- Al2GaBAs4 [Pmm2]: PBEsol (remark: doubtful) low-frequency dielectric constant 13.4
- AlGa3NAs3 [Pm]: HSE06 DOS within ~0.2 eV of EF 0.014 states/eV per atom
- lanthanum oxytelluride [P-3m1]: r2SCAN (remark: without LO-TO splitting) maximum zone-center phonon frequency (no LO-TO splitting) 387 cm^-1
- Sr-Pt-Ag compound SrPt4Ag [F-43m]: PBEsol volume per atom 18.1 Å^3/atom